{"compound": "Al2HgS4", "space_group": "P-42m, No. 111", "method": "PBE", "density [g/cm³]": 3.908, "mean distance to the nearest neighbour [Å]": 2.331, "lattice constant a [Å]": 5.250, "lattice constant c [Å]": 5.902, "mean distance from the Al site to its 4 nearest neighbours [Å]": 2.291, "experiment": "Al2HgS4 (tetragonal, chalcopyrite type, I-4): density = 4.11 g/cm³ (X-ray density)"}
{"compound": "indium antimonide (InSb)", "space_group": "P4/mmm, No. 123", "system": "Cmmm symmetry prior to relaxation", "method": "PBEsol", "formation energy [eV/atom]": 0.08, "experiment": "InSb (F-43m): formation enthalpy = -30.5 kJ/mol (298.15 K)"}
{"compound": "Ti3Sn", "space_group": "Pm-3m", "system": "+1.5% uniaxial strain along [001]", "method": "PBE", "volume [Å³/atom]": 18.1}
{"compound": "ordered Sn0.25Si0.75O2", "space_group": "C2, No. 5", "method": "LAK", "mean electron effective mass [m_e]": 0.65}